DFT results

| Compound | Symmetry | Case | Method | Remark | Result |
|---|---|---|---|---|---|
| HfSi3C2Ge2 | P3m1 | at 16 GPa | SCAN | - | N(E) within ~0.2 eV of EF 0.235 states/eV per atom |
| TaVN2 | P4/mmm | - | DFT-PBEsol | not the ground state; doubtful | N(E) within ~0.2 eV of EF 0.707 states/eV per atom; mean magnitude of the group velocity on the Fermi surface 4.858 10⁵ m/s |
| YS | Fm-3m | lattice fixed to that of LaS | DFT (LDA) | - | N(E) within ~0.2 eV of EF 0.555 states/eV per atom; mean magnitude of the group velocity on the Fermi surface 7.440 10⁵ m/s |
| Mo3Ir | Pm-3n | under biaxial strain of +1.5% in the (110) plane, other dimensions fixed | DFT-r2SCAN | - | N(E) within ~0.2 eV of EF 1.183 states/eV per atom; strain energy per atom 13.40 meV atom⁻¹; average in-plane normal stress (+ tensile, − compressive) 9.319 GPa |
| PtPb4 | P4/nbm | - | DFT-PBEsol | doubtful: the k-mesh, or the interpolation on it, may be too coarse | N(E) within ~0.2 eV of EF 0.502 states/eV per atom |
| Ni2Si | Fm-3m | - | DFT (LDA) | - | N(E) within ~0.2 eV of EF 0.596 states/eV per atom; mean magnitude of the group velocity on the Fermi surface 4.907 10⁵ m/s |
| monoclinic TiO | - | under biaxial strain of -3% in the (001) plane, other dimensions fixed | GFN1-xTB (tight binding) | doubtful: it relaxed to a cell whose proportions differ from the given one's by over 8% | N(E) within ~0.2 eV of EF 1.180 states/eV per atom; strain energy per atom 20.59 meV atom⁻¹; average in-plane normal stress (+ tensile, − compressive) -11.79 GPa |
| Sr2TiTaO6 | P4/mmm | +0.75% shear strain between [110] and [001] | vdW-DF-C09 | - | N(E) within ~0.2 eV of EF 0.197 states/eV per atom; strain energy per atom 0.191 meV atom⁻¹; τ_shear 0.650 GPa |